Cu (Fm-3m), adsorbed atomic Se on the (111) surface, unreconstructed, with the B step (close-packed, with a triangular microfacet), on the vicinal (332) surface with terraces 11.7 Å wide, one Se per 7.6 Å of step, with Se in the terrace's middle, in an fcc hollow, bonded to 3 Cu of the terrace
functional: PBEsol
perpendicular distance d⊥ above the bulk-terminated terrace: 1.74 Å
shortest selenium-copper distance: 2.32 Å

Ru (P63/mmc, hexagonal), foreign Al atom on the (0001) crystal face, (01-19) vicinal surface, no reconstruction, A/B step alternation, avg. terrace width 10.5 Å, B step (close-packed edge, triangular microfacet), 1 Al per 8.1 Å of step length, Al terrace adatom (fcc site)
functional: PBEsol
perpendicular distance d⊥ above the bulk-terminated terrace: 1.86 Å
shortest aluminum-ruthenium distance: 2.49 Å

Ag (Fm-3m, cubic), S atom adsorption on the (111) surface, surface: vicinal (332) (unreconstructed), step: B (close-packed, triangular microfacet), terrace width: 13.2 Å, coverage: 1 S/8.6 Å of step, site: mid-terrace hcp hollow, coordination: 3 Ag_terrace
functional: PBEsol
perpendicular distance d⊥ above the bulk-terminated terrace: 1.69 Å
shortest sulfur-silver distance: 2.41 Å

Ni (Fm-3m, cubic), foreign Cd atom on the (100) crystal face, Cd adsorbed on the terrace of unreconstructed stepped (9 -1 1), with 11.0 Å terraces and step edges parallel to [011], one adatom every 7.3 Å along the step direction
functional: PBEsol
perpendicular distance d⊥ above the bulk-terminated terrace: 1.91 Å
shortest cadmium-nickel distance: 2.62 Å

Pt (Fm-3m, cubic), H atom adsorption on the (111) surface, surface: vicinal (332) (unreconstructed), step: B (close-packed, triangular microfacet), terrace width: 12.8 Å, coverage: 1 H/8.3 Å of step, adsorption site: mid-terrace, coordination: 1 Pt_terrace
functional: PBEsol
perpendicular distance d⊥ above the bulk-terminated terrace: 1.66 Å
shortest hydrogen-platinum distance: 1.55 Å

Mo (Im-3m, cubic), foreign Sn atom on the (110) crystal face, Sn adsorbed on the terrace of unreconstructed stepped (5 4 -1), with 11.5 Å terraces and step edges parallel to [1-11], one adatom every 8.1 Å along the step direction
functional: PBEsol
perpendicular distance d⊥ above the bulk-terminated terrace: 2.11 Å
shortest tin-molybdenum distance: 2.72 Å